compound  space group  method  mean Bader atomic volume of iridium [Å^3]  mean Bader atomic volume of palladium [Å^3]  mean Bader atomic volume of aluminum [Å^3]
IrPdAl2  P4/mmm  DFT-r2SCAN  24.1  20.8  5.3